{"compound": "Nb₂AlC", "space_group": "R-3m, rhombohedral", "system": "biaxially strained by -1.5% in the (0001) plane", "method": "PET-MAD-S 1.6 (machine-learned potential)", "atomic volume [Å³/atom]": 14.4}
{"compound": "IrSnSe₄", "space_group": "P-1, triclinic", "method": "HSE06+D3(BJ)", "atomic volume [Å³/atom]": 21.7}